First-principles data

ordered In0.5Al0.5P0.5Sb0.5 (R3m), Se_Sb center, 1 out of 7 / PBE (remark: doubtful) / average DOS within approximately ±0.4 eV of the Fermi level: 0.155 states/eV per atom
Si5C3Ge2 (Cm), B_C center (site 2 of 3), x_B = 16.7% / r²SCAN (remark: doubtful) / average DOS within approximately ±0.4 eV of the Fermi level: 0.081 states/eV per atom
Ti6CN5 (Cmmm), V_Ti^0 center (site 4 of 4), 24-site supercell / r²SCAN / average DOS within approximately ±0.4 eV of the Fermi level: 0.289 states/eV per atom
MgHg2N2 (P-3m1), V_Hg^0 center, 35-site supercell / PBE / average DOS within approximately ±0.4 eV of the Fermi level: 0.505 states/eV per atom
HfWC2 (P-6m2) / optB86b-vdW / average DOS within approximately ±0.4 eV of the Fermi level: 0.562 states/eV per atom
ordered Ta0.5Nb0.5N (Pmma), Zr_Nb center, 1 out of 8 / LAK / average DOS within approximately ±0.4 eV of the Fermi level: 0.195 states/eV per atom
TiTaNb2N4 (P3m1) / PBE / average DOS within approximately ±0.4 eV of the Fermi level: 0.303 states/eV per atom
ZrTiSe3Te (Pm), neutral Se vacancy (site 2 of 3), 24-atom cell / r²SCAN+rVV10 / average DOS within approximately ±0.4 eV of the Fermi level: 0.376 states/eV per atom
LaAlRu (Imma), V_Ru^0 center, +2.25% biaxial epitaxial strain on (001) (ordered-phase indexing), 24-atom simulation cell / MS2 / average DOS within approximately ±0.4 eV of the Fermi level: 0.658 states/eV per atom
B27 titanium monosilicide, Ta_Ti center, x_Ta = 25% / r²SCAN+SOC (remark: doubtful: the average over energy may be far from the value at the Fermi level itself, and can even change the other way) / average DOS within approximately ±0.4 eV of the Fermi level: 0.423 states/eV per atom
ZrRuNiSi2 (F222) / WC / average DOS within approximately ±0.4 eV of the Fermi level: 0.508 states/eV per atom
ordered Zr0.25Ti0.75GeSi (C222) / PBEsol / average DOS within approximately ±0.4 eV of the Fermi level: 0.348 states/eV per atom / ΔH_mix relative to TiGeSi (F222) and ZrGeSi (F222): 14.97 meV atom⁻¹
La5Bi3 (P6_3/mcm), La_i^0 center, 32-site supercell / r²SCAN+D4 / average DOS within approximately ±0.4 eV of the Fermi level: 0.937 states/eV per atom
ordered Ti0.5Zr0.5SSe (P-3m1), H_i^0 center, 24-site supercell / LDA / average DOS within approximately ±0.4 eV of the Fermi level: 0.322 states/eV per atom
VPt3 (Pm-3m), Ti_V center, x_Ti = 12.5% / AM05 / average DOS within approximately ±0.4 eV of the Fermi level: 0.996 states/eV per atom / spin polarisation near the Fermi level: 64.92 % / total spin moment ms of the cell: 9.003 Bohr magnetons / maximum local spin moment: 1.392 Bohr magnetons
HfZrNb2O8 (P422), neutral Nb vacancy, 24-atom cell / AM05 / average DOS within approximately ±0.4 eV of the Fermi level: 0.249 states/eV per atom
Ru2Pt (R32), Ni substituting for Pt, 25% Ni / revTPSS / average DOS within approximately ±0.4 eV of the Fermi level: 1.113 states/eV per atom
rock-salt indium(III) nitride, Sb_In center, 1 out of 16 / optB88-vdW / average DOS within approximately ±0.4 eV of the Fermi level: 0.072 states/eV per atom
Si6CSnGe4 (Cm) / PBEsol / average DOS within approximately ±0.4 eV of the Fermi level: 0.133 states/eV per atom
η2-AlCu (C2/m), Sn substituting for Al (next to 6 Al and 6 Cu), 10% Sn / PBEsol / average DOS within approximately ±0.4 eV of the Fermi level: 0.235 states/eV per atom
Si3Ge2Sn (P3m1) / PBEsol / average DOS within approximately ±0.4 eV of the Fermi level: 0.109 states/eV per atom
Ga3AsSb2 (P3m1), +3% biaxial strain in the (0001) plane ({111} of the parent cubic lattice) / PBE+D3(BJ) (remark: doubtful) / average DOS within approximately ±0.4 eV of the Fermi level: 0.051 states/eV per atom
Ta2TiC3 (Immm), Ti_Ta^0 center, 30-site supercell / r²SCAN / average DOS within approximately ±0.4 eV of the Fermi level: 0.287 states/eV per atom
Ge3Si2C (Cm), V_Si^0 center (next to 1 C), 36-site supercell / PBE / average DOS within approximately ±0.4 eV of the Fermi level: 0.201 states/eV per atom
TiMn2B6 (R-3m) / PBE / average DOS within approximately ±0.4 eV of the Fermi level: 0.436 states/eV per atom / spin polarisation near the Fermi level: 2.46 % / maximum local spin moment: 1.925 Bohr magnetons
Zr2Ta5C7 (P-1) / PBE / average DOS within approximately ±0.4 eV of the Fermi level: 0.286 states/eV per atom
BiCu (P6_3/mmc) / r²SCAN (remark: doubtful) / average DOS within approximately ±0.4 eV of the Fermi level: 0.403 states/eV per atom
TaMoS2Se2 (P3m1), Se_Mo^0 center, 24-site supercell / r²SCAN+rVV10 / average DOS within approximately ±0.4 eV of the Fermi level: 0.474 states/eV per atom
HfSeTe (P3m1), Bi_Te center (site 3 of 3), x_Bi = 16.7% / PBE+D3(BJ) / average DOS within approximately ±0.4 eV of the Fermi level: 0.279 states/eV per atom
Ta3AlC2 (P63/mmc) / LAK / average DOS within approximately ±0.4 eV of the Fermi level: 0.157 states/eV per atom
Fe2CoMn2 (I4mm), neutral Mn vacancy (next to 8 Fe), 25-atom cell / PBEsol / average DOS within approximately ±0.4 eV of the Fermi level: 1.271 states/eV per atom / spin polarisation near the Fermi level: 34.17 % / total spin moment ms of the cell: 42.25 Bohr magnetons / maximum local spin moment: 2.487 Bohr magnetons
Sr3Ca4 (Cm) / WC / average DOS within approximately ±0.4 eV of the Fermi level: 1.052 states/eV per atom